Computed values

- pristine Ni(111), ordered monolayer of C6H6O (R-OH → RO* + ½ H2, R = phenyl), 4.81 molecules per nm², 2 per cell: rev-vdW-DF2 (remark: this kind of calculation missed its lab check; such changes were mostly too negative) change in work function on coating -1.43 eV
- bare TiO2(110) in the rutile structure, ordered monolayer of the phosphonic acid C18H39O3P (R-PO(OH)2 → RPO3H* + H*, R = octadecyl, H* on a surface anion), 5.23 molecules per nm², 2 per cell: rev-vdW-DF2 (remark: this kind of calculation missed its lab check; sensitive to the slab's thickness; such changes were mostly too negative; not every molecule is bonded to the surface; protons moved, so the layer isn't quite the equation's product) change in work function on coating (the step in the vacuum level, with no band bending) -1.60 eV
- hydroxylated rutile SnO2(110), with 4.7 terminal OH and 4.7 bridging OH per nm², ordered monolayer of the aminosilane C22H49NSi (O-H* + R-SiMe2(NMe2) → O-SiMe2R* + HNMe2, R = octadecyl), 2.33 molecules per nm², 1 per cell: BEEF-vdW on rev-vdW-DF2 geometries (remark: this kind of calculation missed its lab check; sensitive to the slab's thickness; such changes were mostly too negative) change in work function on coating (the step in the vacuum level, with no band bending) -0.21 eV
- pristine Cu(110), ordered monolayer of the phosphonic acid C8H19O3P (R-PO(OH)2 → RPO3H* + ½ H2, R = octyl), 3.72 molecules per nm², 1 per cell: optB88-vdW on rev-vdW-DF2 geometries (remark: this kind of calculation missed its lab check; such changes were mostly too negative; noisy by about 0.05 eV; a thicker slab binds a little more weakly) change in work function on coating -0.63 eV
- bare tetragonal SrTiO3(001), SrO-ended, ordered monolayer of the amine C10H6F17N (R-NH2 → RNH2*, R = 1H,1H,2H,2H-perfluorodecyl), 1.65 molecules per nm², 1 per cell: optB88-vdW on rev-vdW-DF2 geometries (remark: this kind of calculation missed its lab check; such changes were mostly too negative) change in work function on coating (the step in the vacuum level, with no band bending) 0.10 eV
- bare (110) surface of NiAl, ordered monolayer of the thiol C6H5F9S (R-SH → RS* + ½ H2, R = 1H,1H,2H,2H-perfluorohexyl), 3.46 molecules per nm², 2 per cell: r2SCAN+rVV10 on rev-vdW-DF2 geometries (remark: this kind of calculation missed its lab check; such changes were mostly too negative) change in work function on coating -0.04 eV
- pristine Ag(111), ordered monolayer of the phosphonic acid C12H24F3O3P (R-PO(OH)2 → RPO3H* + ½ H2, R = 12,12,12-trifluorododecyl), 3.97 molecules per nm², 2 per cell: BEEF-vdW on rev-vdW-DF2 geometries (remark: this kind of calculation missed its lab check; such changes were mostly too negative) change in work function on coating 0.83 eV
- pristine Ir(111), ordered monolayer of the alcohol C10H5F17O (R-OH → RO* + ½ H2, R = 1H,1H,2H,2H-perfluorodecyl), 3.14 molecules per nm², 2 per cell: rev-vdW-DF2 (remark: this kind of calculation missed its lab check; such changes were mostly too negative) change in work function on coating 0.00 eV